PbSnSi<sub>4</sub>CGe<sub>5</sub> (space group No. 146), ε<sub>biax</sub> = +0.8% in the (0001) plane / GGA-PBEsol / N(E) within ~0.4 eV of E<sub>F</sub> 0.215 states/eV per atom / energy relative to the unstrained structure 1.077 meV atom⁻¹ / average in-plane normal stress (+ tensile, − compressive) 1.109 GPa
MoV<sub>11</sub> (space group No. 71), uniaxial [010] strain of -0.75% / HSE / calculated band gap 0.00 eV
InLi<sub>6</sub>Ba<sub>2</sub> (space group No. 164) / r2SCAN+D3(BJ)-ATM (remark: doubtful: the k-mesh, or the interpolation on it, may be too coarse) / N(E) within ~0.2 eV of E<sub>F</sub> 0.559 states/eV per atom
TaInP₂O₈ (space group C2/m, No. 12) / mBJ (remark: doubtful) / electron band mass 1.61 m_e
RuTiZrBa<sub>3</sub>O<sub>9</sub> (space group No. 38), at the lattice parameters of Sr<sub>3</sub>ZrTiRuO<sub>9</sub> / r²SCAN / mean distance to the closest neighbouring atom 2.128 Å / avg. 1NN shell distance (Ba site) 2.823 Å
TiGaBr6 (space group R-3) / LDA (remark: without LO-TO splitting) / highest phonon wavenumber at q = 0 (without LO–TO splitting) 237 cm-1
YI<sub>3</sub> (space group No. 176) / GGA-PBEsol / ρ<sub>calc</sub> 4.801 g/cc / mean distance to the closest neighbouring atom 3.035 Å / length of lattice vector a 9.682 Å / c-axis length 4.002 Å / mean bond length between the Y site and its 9 nearest neighbours 3.369 Å; vs expt.: YI3 (trigonal, R-3): density = 4.62 g/cm³
SrLu2HfO6 (space group R-3), -2% biaxial strain in the (0001) plane / HSE / calculated E<sub>g</sub> (direct) 6.136 eV / hole effective mass m<sub>h</sub>* harmonically averaged over directions 3.008 m_e / energy relative to the unstrained structure 12.48 meV atom⁻¹ / average in-plane normal stress (+ tensile, − compressive) -6.724 GPa
NbRu2Li (space group Fm-3m) / PET-OMat-S (machine-learned potential) / V/N 14.3 Å³ per atom
Ag<sub>2</sub>LiPt<sub>5</sub> (space group No. 139), ε<sub>biax</sub> = +1.5% in the (001) plane / GGA-PBEsol / calculated band gap 0.00 eV
Pd<sub>2</sub>ZrMg (space group No. 107) / MACE-MPA-0 (machine-learned potential) / S-wave velocity of the polycrystalline material 1.839 km s⁻¹ / Debye characteristic temperature from elastic data 236.5 K
AgAuSi<sub>4</sub>P<sub>4</sub> (space group No. 13) / PET-OMat-S (machine-learned potential) / frequency of the lowest Γ-point optical mode (negative values denote imaginary frequencies) 22.00 cm-1
PdRb<sub>2</sub>F<sub>3</sub>Cl (space group No. 38), at the lattice parameters of K<sub>2</sub>PdF<sub>3</sub>Cl / r²SCAN / G<sub>H</sub> 15.66 GPa / aggregate Young's modulus Y (VRH) 41.59 GPa / Poisson's ratio (Voigt–Reuss–Hill average) 0.328 / longitudinal wave speed c<sub>L</sub> in a polycrystal 3.699 km s⁻¹ / S-wave velocity of the polycrystalline material 1.873 km s⁻¹
PdCsO<sub>6</sub>I (space group No. 149) / PBEsol+DMFT / largest persistent d-electron local moment in the paramagnet 0.035 μB / largest instantaneous d-shell moment m<sub>inst</sub> 1.112 μB
Ga<sub>4</sub>Fe<sub>2</sub>Sc (space group No. 139), at 8 gigapascals / GGA-PBEsol / length of lattice vector a 6.186 Å / c-axis length 4.883 Å / ρ<sub>calc</sub> 7.740 g/cc / mean distance to the closest neighbouring atom 2.486 Å
Ga<sub>4</sub>Ba<sub>3</sub>Ge<sub>2</sub> (space group No. 12) / r²SCAN / minimum distance from Ba to its nearest neighbors 3.528 Å / d<sub>max</sub> from Ba to its first coordination shell 3.636 Å